First-principles data

| Compound | Space group | Case | Functional | Remark | Result |
|---|---|---|---|---|---|
| clean (100)-oriented TiN surface | - | bis(cyclopentadienyl)dihydridomolybdenum adsorbed on a full inhibitor layer of acetic acid (bound by AcOH → C2H3O2* + ½ H2; 5.6 per nm²), less one molecule per cell,, in-plane cell area 1.78 nm² | transition-state theory on r²SCAN+rVV10 | not checked against measurements; with estimated vibrations | activation energy of non-dissociative desorption at 250 °C (Arrhenius) 1.09 eV; log10 of the attempt frequency for molecular desorption in s⁻¹ at 250 °C 17.0; decadic logarithm of the molecular desorption rate constant in s⁻¹ at 150 °C 4.1; decadic logarithm of the molecular desorption rate constant in s⁻¹ at 250 °C 6.6; decadic logarithm of the molecular desorption rate constant in s⁻¹ at 350 °C 8.2 |
| otherwise H-saturated Si(111) | - | reaction Si2H6(g) → SiH3* + SiH3* (dissociative adsorption) at two neighbouring top atoms (bare Si and bare Si), in-plane supercell area 1.15 nm² | HSE06-D3(BJ)//r²SCAN+rVV10 | r2SCAN+rVV10 missed its lab check on barriers | activation energy with respect to the adsorbed reactant 0.62 eV; saddle-point energy relative to the separated reactants 0.09 eV; reverse activation barrier E$_a$(rev) 3.13 eV; overall activation energy, largest rise from any state to a later one 0.62 eV |
| TiAl$_3$ (titanium trialuminide) | I4/mmm, No. 139 | gold substitutional on aluminum, most favorable crystallographically distinct site | r2SCAN | not checked against measurements | Au impurity formation energy, referenced to bulk Au and bulk Al 0.20 eV |
| β-silicon nitride | - | antimony substitutional on nitrogen, N sublattice position coordinated by 3 Si atoms, mean separation 1.74 Å, total spin magnetization 0 μB (charge state -2), 1 μB (charge state -3) | HISS + one-dimensional multiphonon theory with HSE06 coupling | it has rearranged away from the named sites; one charge is never the lowest (negative U); the repulsion is overstated; depends on where the coupling is taken; such values missed their lab check badly, and real capture can be far faster | electron capture cross section by direct multiphonon emission at 300 K for the defect in charge state -2 7.6e-20 cm² |
| pair of neutral S and Ba atoms in vacuum | - | lowest electronic state found, classical scattering, repulsive part of the potential, vs. center-of-mass energy | scalar-relativistic r²SCAN | not checked against measurements | transport cross section at 100 eV 4.76 Å²; transport cross section at 300 eV 2.82 Å²; transport cross section at 1000 eV 1.37 Å²; transport cross section at 3000 eV 0.657 Å² |
| α-quartz silica | P3$_2$21, No. 154 | iron interstitial, total magnetic moment 4 μB for q = +2 and 3 μB for q = +1 | DD-r²SCAN | one vibration describes it poorly; such values missed their lab check | S (q = +2, from the q = +1 geometry) 50; accepting-mode phonon energy ħΩ for charge state +2, along the +2/+1 configuration coordinate 16 meV; S (q = +1, from the q = +2 geometry) 70; accepting-mode phonon energy ħΩ for charge state +1, along the +2/+1 configuration coordinate 14 meV; luminescence band width at 0 K for capture of an electron by the defect with charge +2 0.52 eV; emission linewidth at 0 K for hole capture by the +1 charge state 0.50 eV |
| alpha-alumina | R$\bar{3}$c, No. 167 | germanium–vacancy defect pair (Ge$_{\mathrm{Al}}$–V$_{\mathrm{Al}}$), charge -2, atom: O with 3 Al at 1.76 to 1.84 Å, 2.1 Å from the defect | PBEsol ΔSCF on r²SCAN geometries | such values missed their lab check | O 1s BE shift vs. pristine crystal -1.63 eV |
| non-crystalline InGaZnO$_4$ formed by cooling at 270 kelvin per picosecond | - | O atom (bonded to 1 In, 2 Ga and 1 Zn; 2.89 Å from the defect) at interstitial H (charge -1; as H on metal; nearest metals Zn at 1.7 Å, In at 1.9 Å, Zn at 2.6 Å, Ga at 2.8 Å and Ga at 3.0 Å) | r2SCAN | not checked against measurements; a learned potential made the glass; usually not the lowest form at this charge; without the cell's charged background, about 0.2 eV higher per unit of positive charge; with the core hole its sign may differ | initial-state ΔBE(O 1s) vs. the O mean in the defect-free film 0.47 eV; initial-state contribution to the O 1s binding energy shift, referenced to the same atom with no defect present -0.13 eV |
| clean Mo(110) versus β-Si$_3$N$_4$(0001) with surface densities of 6.0 nm⁻² OH and 6.0 nm⁻² NH | - | initial uptake of MoCl5 after the inhibitor pyridine (100 Pa; a layer with a one-molecule gap in each cell wherever it stays), under 10 Pa of precursor | transition-state theory on r²SCAN+rVV10 (no better than guessing on published processes) | this method missed its lab check on sticking probabilities; first steps on ideal surfaces, not a film's selectivity; the limits are for a further step that takes 1 s or no time; the slab has a lower form; this approach missed its lab check on selectivity; uptake on Mo(110) may be too high; uptake on hydroxylated Si3N4 may be too high | lower limit of log10(uptake rate on Mo(110) / uptake rate on hydroxylated Si$_3$N$_4$) at 250 °C 0.0; upper bound on log₁₀(r_Mo(110)/r_Si$_3$N$_4$) for hydroxylated Si$_3$N$_4$ at 250 °C 4.8 |
| RhAl (rhodium aluminide) | Pm$\bar{3}$m, No. 221 | chlorine interstitial, lowest-energy site, Cl coordinated by 2 Al and 4 Rh | r2SCAN | rough, from a coarse k-mesh | relaxation volume ΔV$_{rel}$ 27.2 Å^3 |
| gas-phase reaction IrHBr2 → IrBr + HBr | - | - | PBE0-D3(BJ) | - | imaginary frequency of the transition state (absolute value) 729 1/cm; breaking Ir-H bond length in the transition state 2.441 angstrom; breaking Ir-Br bond length in the transition state 2.464 angstrom; R$_{TS}$(Br-H) for bond formation 1.454 angstrom |
| aluminum-doped tetragonal HfO$_2$ (space group P42/nmc) with Al on 6.25% of its cation sites and compensating vacancies on 1.56% of its O sites | - | film constrained in plane to the (001) net of the polar phase, biaxially strained by -2%, own lowest-energy orientation, alloy modeled by one Hf$_{30}$Al$_2$O$_{63}$ SQS | LDA | the same calculation in r2SCAN+rVV10 missed its lab check; the tetragonal cell is distorted, and is tetragonal only on average | energy referenced to the polar Pca21 film 12.2 meV per formula unit |
| F-for-O substitution in amorphous In-Ga oxide with 2 In to every 1 Ga | - | site: O, original bonds: O–Ga 1.92 Å, O–Ga 1.94 Å, O–In 2.06 Å | HSE06 | a learned potential made the glass; not checked against measurements; one site in one model; includes a lasting rearrangement of the glass | trap depth E$_c$ − E$_t$ (+/-) -1.26 eV |
| amorphous In-Ga-Zn oxide (In:Ga:Zn = 5:1:6) | - | In atom (bonded to 6 O; 3.95 Å from the defect) at interstitial H (charge -1; as H on metal; nearest metals Zn at 1.7 Å, Zn at 1.8 Å, Zn at 2.7 Å, Zn at 3.1 Å and Zn at 3.2 Å) | r2SCAN | not checked against measurements; a learned potential made the glass; usually not the lowest form at this charge; without the cell's charged background, about 0.2 eV higher per unit of positive charge; with the core hole its sign may differ | initial-state ΔBE(In 1s) vs. the In mean in the defect-free film 0.06 eV; initial-state contribution to the In 1s binding energy shift, referenced to the same atom with no defect present -0.08 eV |
| wurtzite GaN with 16.7% Lu on the cation sublattice | - | (0001)-oriented film at -2% biaxial strain, single Ga$_{40}$Lu$_8$N$_{48}$ special quasirandom structure | PBEsol | not checked against measurements | ε$_⊥$(0) relative to c at fixed strain 10.24; static k value along c at fixed strain 11.73 |
| RuO$_4$ adsorbed on single-layer WSe$_2$ without a substrate | - | coverage 0.66 × 10¹⁴ cm⁻², molecular state | rev-vdW-DF2//r²SCAN+rVV10 | not checked against measurements; the gap nearly closes, so it's sensitive to the cell and method | adsorption energy (negative if bound) -0.40 eV |